According to PBE, tetragonal CFeSnTi2 [P4/mmm] (lattice parameters set to FeMn2CSn values) has a density of states N(E) averaged over approximately EF ± 0.2 eV of 0.896 states/eV per atom, a spin polarization around the Fermi energy of 2.17 % and a maximum atom-resolved spin moment of 0.829 Bohr magnetons.

At the PBE level, SrNi2As2 [P4/nmm] shows a density of states N(E) averaged over approximately EF ± 0.2 eV of 0.641 states/eV per atom.

According to PBE, cubic ordered Ba0.5Sr0.5WO3 [Fm-3m] has a density of states N(E) averaged over approximately EF ± 0.2 eV of 0.311 states/eV per atom.

According to PBE, CsCl-type HgMn (remark: not the ground state) has a density of states N(E) averaged over approximately EF ± 0.2 eV of 0.845 states/eV per atom, an average electron speed at the Fermi level of 4.104 10⁵ m/s, a spin polarization around the Fermi energy of -62.21 % and a maximum atom-resolved spin moment of 3.777 Bohr magnetons. Experimentally, it has an ordered moment of 3.9 μB (for Mn, neutron diffraction).

At the PBE level, cubic ordered Nb3Al0.5In0.5 [Pm-3] shows a density of states N(E) averaged over approximately EF ± 0.2 eV of 1.496 states/eV per atom.

At the r2SCAN+rVV10 level, trigonal PS2Se2V [P3m1] shows a density of states N(E) averaged over approximately EF ± 0.2 eV of 0.220 states/eV per atom, a spin polarization around the Fermi energy of -20.67 % and a maximum atom-resolved spin moment of 0.881 Bohr magnetons.

According to r2SCAN, Nb2Mo4IrPt [Pm] (+1.6% uniaxial strain along [010]) has a density of states N(E) averaged over approximately EF ± 0.2 eV of 1.031 states/eV per atom, an elastic strain energy of 5.045 meV per atom and a uniaxial stress (tension positive) of 6.360 GPa.

At the PBE+U level, tetragonal MnO6TiZn2 [P4/mmm] (lattice parameters set to Cd2TiMnO6 values) (remark: doubtful) shows a density of states N(E) averaged over approximately EF ± 0.2 eV of 0.238 states/eV per atom and a spin polarization around the Fermi energy of 22.61 %.